bare Pt(111), F atom (in ClF; bonded to Cl) of reacted ClF3 (split into ClF (on Pt) and 2 × F (on Pt)), coverage 0.94 per nm² by r2SCAN+rVV10 (remark: other products may be lower) → F-Cl bond distance 1.69 Å, perpendicular height above the outermost heavy atom of the adsorbate-free substrate 2.9 Å